Formula	Space group	Functional	Remark	Magnetic moment [μB/atom]
Cr3CN	#63	r²SCAN	-	0.00
Zn2GeSe4	#121	HSE06+D3	-	0.00
Ag2SnTe2S	#36	r2SCAN+rVV10	-	0.00
ScPtCu2	#139	r²SCAN	-	0.00
Mg15RuSi16O48	#8	r²SCAN	-	0.00
Y4MgPd	#216	r²SCAN	the magnetic order is undecided	0.10
BaPd5As3	#63	r²SCAN	-	0.00
Sb3AsSe6	P21/m	HSE06+D3	-	0.00
Ca7Mg24AlO32	Fmmm	r2SCAN0	-	0.00
Na4TeO5	#2	r2SCANh	-	0.00
Ga3V(NO2)4(NO3)16	#5	r2SCAN+rVV10	the magnetic order is undecided	0.03
Be5Te3Se2	#119	r2SCAN+rVV10	-	0.00
Mn2Ni	#71	r2SCAN+rVV10	-	0.00
Bi2MgSnO6	R3	r²SCAN	-	0.00
Ti5Ir	#12	r²SCAN	the magnetic order is undecided	0.00
Sc11Co4In9	Cmmm	r2SCAN+rVV10	-	0.00